First-principles data

A pair made of a manganese substitutional on gallium and a fluorine substitutional on nitrogen in wurtzite GaN [P6<sub>3</sub>mc, No. 186] (charge +1, spin 5/2, about Cs symmetry, nucleus: Ga with 4 N at 1.92 to 1.96 Å, 3.12 Å from the atom with the most spin, mean of 2 alike) was studied in r2SCAN on HSE06 geometries, where its e²qQ/h for ⁶⁹Ga equals -6.50 MHz and its N↑ − N↓ in the atom's Voronoi cell equals 0.009 electrons.
CoCp(CO)2 adsorbed on Si(110), with one H on each top Si atom (not dissociated, surface concentration 0.80E14 cm-2) was studied in HSE06-D3//r2SCAN+rVV10 (remark: not checked against measurements), where its adsorption energy (negative if bound) equals -0.49 eV.
ZrO<sub>2</sub>:Tb (Pca2₁, 6.25% cation-site substitution, 1.56% of O sites vacant for charge balance) (zero stress, single Zr<sub>30</sub>Tb<sub>2</sub>O<sub>63</sub> SQS, homogeneous polarization switching via the tetragonal phase) was studied in DFT-PBEsol (remark: the same calculation in r2SCAN+rVV10 missed its lab check; real films switch at far lower fields), where its intrinsic coercive field from max. dE/dP along the path, forward switching equals 7.0 MV/cm and its homogeneous-switching coercive field from the path's steepest slope, backward equals 5.5 MV/cm.
A rhenium substitutional on tin in rutile SnO<sub>2</sub> (spin state with total moment 2 μB for defect charge +1 and 3 μB for defect charge 0) was studied in DD-r2SCAN (remark: such values missed their lab check), where its vertical PL energy, conduction band electron captured by the defect at q = +1 equals 0.18 eV, its vertical photoionisation energy for electron release from charge state 0 equals 2.09 eV, its E<sub>em</sub> for hole capture at q = 0 (vertical, if radiative) equals 1.90 eV and its optical ionization energy (vertical) for hole detrapping from charge +1 equals 3.81 eV.
Within PBEsol on HSE06 geometries, a vanadium substitutional on silicon in 4H-SiC [P6<sub>3</sub>mc, No. 186] (4H polytype, charge 0, spin 1/2, on the quasi-cubic site of Si, about Cs symmetry, nucleus: Si with 4 C at 1.87 to 1.89 Å, 3.09 Å from the atom with the most spin, mean of 2 alike, the higher in isotropic coupling's size of 2 such) (remark: a mean over unlike nuclei or directions; not a gapped ground state in this method) is found to have a N↑ − N↓ in the atom's Voronoi cell of 0.008 electrons.
A Zn atom (bonded to 4 O at 1.95 to 2.02 Å) in amorphous In-Ga-Zn-O (In:Ga:Zn = 5:1:6) (defect-free, melt-quenched sample 7) was studied in DFT-r2SCAN (remark: such values missed their lab check; a learned potential made the glass), where its ⁶⁷Zn quadrupolar coupling constant C_Q equals -13.9 MHz and its quadrupolar asymmetry parameter η<sub>Q</sub> equals 0.28.
An ordered alloy formed by replacing 1 out of every 8 In atoms with Mg in InP [F-43m, No. 216] (charge-neutral In<sub>7</sub>MgP<sub>8</sub> cell with F-43m symmetry, sheared on the (111) plane in the [11-2] direction, remaining stresses relaxed to zero) was studied in DFT-r2SCAN, where its energy increase ΔE relative to the unsheared crystal at 1.4% shear strain equals 0.3 meV per atom, its energy increase ΔE relative to the unsheared crystal at 3.5% shear strain equals 1.8 meV per atom, its energy increase ΔE relative to the unsheared crystal at 7% shear strain equals 7.1 meV per atom, its energy increase ΔE relative to the unsheared crystal at 10.5% shear strain equals 15.7 meV per atom, its energy increase ΔE relative to the unsheared crystal at 14% shear strain equals 27.5 meV per atom and its energy increase ΔE relative to the unsheared crystal at 17.5% shear strain equals 41.9 meV per atom.
The etch step (*N)2SiF2 + HCl(g) → (*N)SiClF2 + *NH (HCl breaking the Si-N back bond; once the site has reacted with 1 HF) on β-Si<sub>3</sub>N<sub>4</sub>(10-10) surface with 4.5 NH<sub>2</sub> groups and 4.5 NH groups per nm² (in-plane cell area of 1.32 nm²) was studied in HSE06-D3(BJ)//r2SCAN+rVV10 (remark: r2SCAN+rVV10 missed its lab check on barriers; a higher saddle may lie on the way; a proton is already shared or passed in the adsorbed state; the saddle covers only a later part of the step), where its E<sub>a</sub> (from the adsorbed state) equals 2.45 eV.
Within r2SCAN+rVV10, the antipolar Pbca phase of ZrO<sub>2</sub> with uncompensated oxygen vacancies at 3.12% of the oxygen sites (in-plane lattice fixed to that of the (111)-oriented polar phase under -2% biaxial strain, own lowest-energy orientation, Zr<sub>32</sub>O<sub>62</sub> supercell) is found to have a mean net Bader charge of Zr of 2.61 e and a mean net Bader charge of O of -1.35 e.
Within DFT-HSE06, a pair made of a scandium vacancy and an aluminum substitutional on scandium in cubic Sc<sub>2</sub>O<sub>3</sub> (most stable configuration of each charge state) (remark: the pair may not be bound; not checked against measurements) is found to have a hydrostatic strain-induced shift in formation energy for charge state q = -3 at ΔV/V = -1.5%, with E<sub>F</sub> at the valence band maximum of 35 meV, a hydrostatic strain-induced shift in formation energy for charge state q = -3 at ΔV/V = +1.5%, with E<sub>F</sub> at the valence band maximum of -52 meV, an E<sub>f</sub>(ε) − E<sub>f</sub>(0) for charge state q = -3 with E<sub>F</sub> at the VBM, biaxial strain ε = -2% in the (001) plane, most favorable orientation of -214 meV, an E<sub>f</sub>(ε) − E<sub>f</sub>(0) for charge state q = -3 with E<sub>F</sub> at the VBM, biaxial strain ε = +2% in the (001) plane, most favorable orientation of -431 meV, a change in defect formation energy at -1% strain under uniaxial stress along [110] for charge state -3, most favorable orientation, Fermi level at the VBM of -85 meV and a change in defect formation energy at +1% strain under uniaxial stress along [110] for charge state -3, most favorable orientation, Fermi level at the VBM of -123 meV.
Within HSE06 on r2SCAN+rVV10 geometries, ZrO<sub>2</sub>:Be (Pca2₁, 3.12% cation-site substitution, 1.56% of O sites vacant for charge balance) (lattice-matched to the polar phase's (001) plane under 0% biaxial strain, own minimum-energy orientation, cation disorder from a single Zr<sub>31</sub>BeO<sub>63</sub> SQS) (remark: not checked against measurements) is found to have a calculated band gap E<sub>g</sub> (counting any defect levels) of 5.16 eV.
Within HISS, a single oxygen vacancy with an added NH unit near the amorphous HfO<sub>2</sub>/amorphous SiO<sub>2</sub> heterointerface (1.2 Å into the a-HfO<sub>2</sub> from interface 1) (remark: one site in one model; a nearby site is lower; a lower state of another sort isn't counted; a lower structure may be missing; the passivant doesn't stay bonded at the defect; includes a wider rearrangement of the stack; an unsure charge correction; its depth differs with its charge; not checked against measurements) is found to have a binding energy relative to an isolated NH radical (positive if bound) with the Fermi level at the valence band maximum of amorphous HfO<sub>2</sub> of 12.92 eV.
Within DFT-r2SCAN, AlSb (F-43m) with O on 3.12% of the Sb sites (5.4×10²⁰ cm⁻³) (periodic array of neutral dopants, at the undoped r2SCAN+rVV10 lattice, site symmetry 3m, no spin-orbit coupling) (remark: not checked against measurements) is found to have an electron–dopant scattering potential (rms matrix element × cell volume) for states 1.02 Å⁻¹ apart and 0.02 eV from the band edge of 89 eV Å³.
A C atom (bonded to H, O and C, and to O of the surface) of intact adsorbed benzaldehyde on hydroxylated (-111) face of monoclinic-phase ZrO<sub>2</sub> bearing 4.5 bridging OH groups per square nanometer (0.75 nm⁻² coverage) was studied in HSE06 ΔSCF on r2SCAN+rVV10 geometries (remark: its lab check passed, but had no case like this; a bond of the surface opens), where its C 1s binding energy (referenced to the vacuum level of the adsorbate-free surface, calibrated to one measured line) equals 292.74 eV.
Within DFT-HSE06, Ga on Al's site next to a vacancy of O in theta-Al2O3 [C2/m] (in its lowest form at each charge) (remark: its two charges lie on unlike sites or axes; not checked against measurements) is found to have a (2-/1-) defect level above the top of the valence band of 6.41 eV, a dε(-1/-2)/dP, referenced to the VBM of 43 meV/GPa and a pressure dependence of the (-1/-2) level depth below E<sub>C</sub>, d(E<sub>C</sub> − E<sub>T</sub>)/dP of 2 meV/GPa.
A C atom (bonded to H, N and C; one of 2 alike) of intact adsorbed pyridine on pristine anatase TiO<sub>2</sub>(101) (0.86 nm⁻² coverage) was studied in r2SCAN ΔSCF on r2SCAN+rVV10 geometries (remark: not checked against measurements), where its C 1s chemical shift relative to C bonded to H, N and another C in gas-phase pyridine equals 0.02 eV, its initial-state part of the C 1s shift (relative to C bonded to H, N and C in gaseous pyridine) equals 1.32 eV and its final-state (screening) part of the C 1s shift (relative to C bonded to H, N and C in gaseous pyridine) equals -1.30 eV.
Within r2SCAN+rVV10, Hf<sub>0.5</sub>Zr<sub>0.5</sub>O<sub>2</sub>:(La,H) in the polar Pca2₁ phase, 3.12% cation-site La and 1.56% anion-site H (at zero stress, one Zr<sub>16</sub>Hf<sub>15</sub>LaO<sub>63</sub>H SQS realization, spatially uniform switching, roles of polar and spacer layers exchanged) (remark: not checked against measurements) is found to have a total energy change on polarization reversal with the dopant configuration frozen of 14.8 meV per formula unit and a ferroelectric polarization P<sub>s</sub> along c, half of the total reversal 2P_s of 51.9 μC/cm².
Ga migration by the interstitial mechanism in NiSi2 [Fm-3m] was studied in DFT-r2SCAN, where its Bader charge on Ga in the most stable configuration equals 0.46 e, its m_Ga, lowest-energy state equals 0 Bohr magnetons, its ΔV<sub>rel</sub> (ground state) equals 19.8 Å³, its closest Ga-Ni contact in the lowest-energy structure equals 2.39 Å and its closest Ga-Si contact in the lowest-energy structure equals 2.54 Å.
Within DFT-r2SCAN, the oxygen interstitial in Ge-I (at the lowest point of the migration energy curve) (remark: this method missed its lab check) is found to have an algebraically smallest eigenvalue of P<sub>ij</sub>, the elastic dipole tensor, in the 0 charge state (positive if the crystal expands) of 2.5 eV, a P<sub>2</sub> (q = 0), elastic dipole tensor eigenvalue with P<sub>1</sub> ≤ P<sub>2</sub> ≤ P<sub>3</sub> (positive for expansion) of 2.6 eV and a P<sub>1</sub> in the 0 charge state (elastic dipole principal values ordered P<sub>1</sub> ≥ P<sub>2</sub> ≥ P<sub>3</sub>, positive for dilatation of the crystal) of 13.5 eV.
Vacancy-mediated migration of molybdenum in trigonal Ni<sub>2</sub>Al<sub>3</sub> [P-3m1, No. 164] (substituting for Ni, as a complex with a vacant Ni site) was studied in optB86b-vdW on r2SCAN geometries (remark: not checked against measurements), where its impurity–vacancy binding energy (positive if attractive) equals 0.82 eV.
Within ωB97M-V/SMD//B3LYP-D4, the Si–H hydrolysis step for Si(SiH<sub>3</sub>)<sub>2</sub>F-H in water, facilitated by H<sub>3</sub>PO<sub>4</sub> (silicon cluster model) (plus 3 explicit H2O, etchant conc. 1 M, proceeding associatively) (remark: this method missed its lab check) is found to have a relative electronic energy of the pre-reactive complex (separated reactants set to zero) of -45.9 kJ mol⁻¹, an E<sub>el</sub>(TS1, Si-O formation) − E<sub>el</sub>(separated reactants) of 25.9 kJ mol⁻¹, a ΔE<sub>elec</sub> of the first intermediate (adduct) vs. separated reactants of 13.8 kJ mol⁻¹, an electronic energy change from the isolated reactants to transition state 2 (hydrogen transfer) of 17.0 kJ mol⁻¹, a ΔE<sub>elec</sub> of INT2 (adduct) vs. separated reactants of 7.7 kJ mol⁻¹ and an electronic energy of the third transition state relative to the separated reactants (Si-H breaks and H transfer) of 43.7 kJ/mol.
polar orthorhombic ZrO<sub>2</sub> (space group 29) with a cation-site Ce fraction of 12.5% (lattice-matched to the polar phase's (001) plane under 0% biaxial strain, own minimum-energy orientation, cation disorder from a single Zr<sub>28</sub>Ce<sub>4</sub>O<sub>64</sub> SQS) was studied in r2SCAN+rVV10 (remark: not checked against measurements), where its calculated band gap E<sub>g</sub> (counting any defect levels) equals 2.30 eV.
the gas-phase reaction CH3CH2NH2 → C2H4 + NH3 was studied in PBE0-D3(BJ), where its TS imaginary mode frequency (absolute value) equals 1081 cm⁻¹, its length of the breaking C-H bond in the transition state equals 1.75 Å, its length of the breaking C-N bond in the transition state equals 1.57 Å and its N-H bond length in the transition state (forming bond) equals 1.136 Å.
A boron substitutional on oxygen in wurtzite BeO [P6<sub>3</sub>mc, No. 186] (defects of charge -3 at 1 × 10²⁰ cm⁻³, no scattering by free electrons or holes) was studied in PBEsol (partly with r2SCAN force constants) + T-matrix and Boltzmann transport (remark: the same calculation in r2SCAN missed its lab check on dopants that give free carriers; the defect's scattering is probably a little low), where its κ<sub>lat</sub> perpendicular to c at 300 K equals 145 W/m·K and its phonon thermal conductivity parallel to the c-axis at T = 300 K equals 144 W/m·K.
the reaction Rh(hfac)(CO)2* → Rh(CF3C(O)CC(CF3)O)(CO)2* + H* on Rh(111) precovered with 15.9 Zn per nm² (1.57 nm² cell, hfac: hexafluoroacetylacetonate) was studied in rev-vdW-DF2 (remark: this method missed its lab check on clean surfaces' barriers; the barrier may be too high, as the path starts above the reactants' lowest state), where its E<sub>TS</sub> − E<sub>IS</sub>, with the adsorbed reactant as initial state equals 2.62 eV, its transition-state energy relative to the gas-phase reactant equals 1.68 eV and its transition-state energy relative to that on the clean surface, both referenced to the gas phase equals 3.69 eV.
Within DFT-PBEsol, the band of the Si-O stretch of OH bonded to Si (mixed with the motion of the slab's own bonds; bend of OH bonded to Si; the higher in wavenumber of 2 such; 2 modes per cell) at the reacting site after the step O-MoCl4* + N2H4 → O-MoCl3(NHNH2)* + HCl (earlier: MoCl5 binds at O-H and loses Cl as HCl) on α-cristobalite SiO<sub>2</sub>(101) with a single-silanol density of 4.9 nm⁻² (simulation cell of 1.6 nm²) (remark: such values missed their lab check in r2SCAN+rVV10; the product may have lower forms) is found to have an intensity-weighted average harmonic wavenumber of 976 cm⁻¹.
Within r2SCAN-D4/SMD//B3LYP-D4, the aqueous oxidation of the Si-As bond of SiH2(OH)-AsH2 (a cluster model of arsenic-doped silicon) by ClO⁻ (3 additional explicit water molecules, 1 M etchant, stepwise oxidation, alternative to the lowest pathway found) (remark: this method missed its lab check; only the oxidant's O transfer was searched, and its Cl transfer may be much faster) is found to have a largest free energy barrier at 25 °C measured from the reactants or any preceding minimum of 35.9 kJ mol⁻¹.
Within transition-state theory with Eckart tunneling on PBE0-D3(BJ)//ωB97X-D3(BJ), Ta(OH)Br<sub>4</sub> + H<sub>2</sub>O → Ta(OH)<sub>2</sub>Br<sub>3</sub> + HBr (gas-phase protonolysis) (remark: the same calculation in ωB97M-V missed its lab check on rates) is found to have a common logarithm of the high-pressure limiting rate coefficient in cm³ molecule⁻¹ s⁻¹ at 100 °C of -14.6, a common logarithm of the high-pressure limiting rate coefficient in cm³ molecule⁻¹ s⁻¹ at 200 °C of -14.4, a common logarithm of the high-pressure limiting rate coefficient in cm³ molecule⁻¹ s⁻¹ at 300 °C of -14.2 and a common logarithm of the high-pressure limiting rate coefficient in cm³ molecule⁻¹ s⁻¹ at 400 °C of -14.1.
Within rev-vdW-DF2, the decomposition of SiH(CH<sub>3</sub>)<sub>3</sub>* to Si(CH<sub>3</sub>)<sub>3</sub>* + H* over Mo(110) in the presence of coadsorbed cyclopentadienyl (Cp) at 2.3 nm⁻² (A = 1.75 nm²) (remark: this method missed its lab check on clean surfaces' barriers; the clean surface's value is doubtful; the clean surface's cell may differ in width) is found to have a transition-state energy relative to that on the clean surface, both referenced to the gas phase of -0.36 eV.
Within r2SCAN with HSE06 band edges, a lithium substitutional on zirconium in HfZrO<sub>4</sub> [P2<sub>1</sub>, No. 4] (atomically ordered alloy) is found to have a ZPL of the conduction-band-to-defect transition (initial charge state -1) of 3.91 eV.
Within PBEsol ΔSCF on r2SCAN+rVV10 geometries, a C atom (bonded to 3 H and Si; one of 3 alike) of intact adsorbed SiMe3(NMe2) on pristine GaAs (110) facet (0.74 nm⁻² coverage) (remark: not checked against measurements) is found to have a ΔE<sub>B</sub>(C 1s) relative to C bound to one Si and 3 H in gaseous (CH3)3SiN(CH3)2 of -0.16 eV.
a single oxygen vacancy with an added NH unit near the amorphous HfO<sub>2</sub>/amorphous InGaZn<sub>4</sub>O<sub>7</sub> heterointerface (0.2 Å into the a-HfO<sub>2</sub> from interface 1) was studied in TASK (remark: one site in one model; shallow levels aren't counted; the passivant doesn't stay bonded at the defect; the defect moves or rebonds away from this site; a nearby site is lower; a lower state of another sort isn't counted; includes a wider rearrangement of the stack; its depth differs with its charge), where its preferred charge state for a Fermi level at the valence band top of amorphous InGaZn<sub>4</sub>O<sub>7</sub> equals 5 e.